Calculations on AcN (actinium nitride) [Fm-3m] with r2SCAN meta-GGA yield a ρ of 9.44 g/cm3, an energy relative to the most stable decomposition products of 5 meV per atom and a cohesive energy of 5.44 eV/atom.

Calculations on TlSn₂Br₅ [I4/mcm] with r2SCAN+rVV10, without spin-orbit coupling, averaged at 300 K yield an avg. mh* of 1.60 m_e.

Calculations on W₅Mo [P-3m1] with r2SCAN, intrinsic part, bands filled at 300 K yield a r2SCAN spin Hall conductivity with spin polarization parallel to the spin current of 8 ħ/e S/cm and a σSH (r2SCAN) of -700 ħ/e S/cm.

Calculations on AlS (aluminum monosulfide) [P2/m] with r2SCAN meta-GGA yield a modulus of elasticity in shear of 12 GPa and a Young modulus of 32 GPa.

With r2SCAN+rVV10, we obtain for K₃NaSn₄O₆ [R3] an incompressibility of 28 GPa.

Calculations on the (10-12) surface of hexagonal InGaO3 [P63/mmc] with r2SCAN meta-GGA yield a surface energy of 1.42 J m-2.

Calculations on the (010) surface of Ga3OCl5 [P21/c] with r2SCAN+rVV10 yield a surface energy of 0.12 J m-2.

Calculations on Cs2BaW2O8 [C2/c] with r2SCAN meta-GGA yield an incompressibility of 34 GPa.

With r2SCAN with independent particles and HSE06's gap, we obtain for La₃Ge₆N₁₁ [P4bm] (gap: HSE06, wavelength: 589, thickness: 500) a difference in optical absorption threshold between polarizations of 0.12 eV, an abs. coeff. (589 nm) of 0.00 per μm, a photovoltaic efficiency limit for an absorber thickness of 500 nm of 0.0 %, a high-frequency dielectric constant ε∞ in the independent-particle approximation of 5.16 and a Vd of 25.3.

Calculations on the (311) face of Y₄ZrRuRhN [C2] with DFT (PBEsol) yield a surface energy of 1.45 J m-2.

With r2SCAN with independent particles and HSE06's gap, we obtain for Cu₂In₂TeS₃ [C2] a difference in optical absorption threshold between polarizations of 0.05 eV, a high-frequency dielectric constant ε∞ in the independent-particle approximation of 8.40, a photovoltaic efficiency limit for an absorber thickness of 500 nm of 31.1 % and an abs. coeff. (589 nm) of 8.23 per μm.

Calculations on Ti₂Nb₃MoGa₂ [C2] with a learned potential, on a structure that the potential relaxed and DFT didn't yield a mean atomic volume of the structure optimised with a machine-learned potential and not with DFT of 16.41 Å3/atom, a MLFF formation energy E_form of the MLFF-optimised structure without DFT re-optimisation of -0.237 eV/atom and a machine-learned force field energy above the hull of competing phases (MLFF-optimised geometry, not optimised by DFT) of 114 meV per atom.

With r2SCAN+U, we obtain for Nb₃V₃O₈ [P2₁/m] (gap: HSE06, wavelength: 1550, thickness: 500) a calculated Kane parameter Ep for the transition across the lowest direct bandgap of 0.20 eV.

With r2SCAN meta-GGA, we obtain for YNiCu4 [P-6m2] a cell volume per atom of 14.2 Å3/atom.

With r2SCAN meta-GGA, we obtain for Pd₄Ag₃Zn [P4/mmm] (spin-orbit: if heavy) a r2SCAN electron-phonon resistivity at 300 K in the lowest-resistivity direction, including any SOC correction of 2.40 μΩ·cm, a r2SCAN electrical resistivity anisotropy ratio (max/min, including any SOC correction) of 1.08, an electrical resistivity due to phonon scattering at 77 K in the Ziman approximation, using r2SCAN with any correction for spin-orbit interaction of 0.44 μΩ·cm, a relative increase in electron-phonon resistivity with temperature at 300 K in r²SCAN (spin-orbit correction included, if any) of 0.353 % per K, a τ_Drude(300 K) of 46.5 fs and a Drude plasma frequency calculated with r2SCAN of 6.54 eV.

Calculations on ZrZnPN [P3m1] with r2SCANh (remark: without LO-TO splitting) yield a maximum zone-center phonon frequency (no LO-TO splitting) of 547 cm-1.